{"compound": "solid Ca(C9H10BN6)2 (C9H10BN6 has SMILES c1cnn([BH-](n2cccn2)n2cccn2)c1)", "system": "molecular crystal, space group P21/c, 4 formula units per primitive cell, hypothetical packing copied from the Sr analogue", "method": "rev-vdW-DF2", "mean Ca-N bond length [Å]": 2.467, "shortest intermolecular N-H contact [Å]": 2.48, "shortest intermolecular C-H contact [Å]": 2.61, "shortest intermolecular C-C contact [Å]": 3.28}